First-principles data

We ran DFT (LDA) on Ga₂PSb (112̄0) [P3m1] (slab thickness = 4.1 Å) and found that its ionization energy is 5.48 eV.

When delta-TiH₂ (111) [Fm3̄m] (slab thickness = 10.2 Å) is calculated with DFT (LDA) (remark: doubtful: it includes the strain energy of another functional's geometry), the surface energy is 1.86 J/m2.

When BeZn₅O₆ [P31m] is calculated with DFT-PBE, the longitudinal speed of sound in a polycrystal is 6.258 km/s, the transverse speed of sound in a polycrystal is 3.104 km/s and the elastic Debye temperature is 462.1 K.

We ran HSE03 on a neutral hydrogen interstitial defect in wurtzite ZnS [P6₃mc] (biaxial ε∥ = -0.5% on (0001), 36 atoms/cell) and found that its calculated widest gap near the Fermi level is 2.017 eV, its calculated gap between filled and empty levels is 0.696 eV and its largest spin moment on one atom is 0.195 μB. In experiments on undoped ZnS (2H, P63mc), the band gap is 3.91 eV (2 K, gap at Gamma).

When Si₂GeN₄ (010) [P2₁/m] (slab thickness = 5.9 Å) is calculated with DFT-PBEsol, the ionization energy is 6.23 eV.

When CoCu₂S₄ [Imma] is calculated with TPSS (remark: doubtful: it includes the strain energy of another functional's geometry), the energy of formation is -0.17 eV/atom.

We ran DFT-PBE on Si₆Ge₅C [P1] (remark: doubtful: it includes the strain energy of another functional's geometry) and found that its energy of mixing from SiGe and SiC in the Imm2 structure is 88.60 meV/atom.

We ran PET-OMat-S (machine-learned potential) on a neutral Si vacancy (site 1 of 2) in NbTi3Si4 [Pmmm] (32-atom cell, from the pure elements) and found that its defect formation energy is 1.97 eV.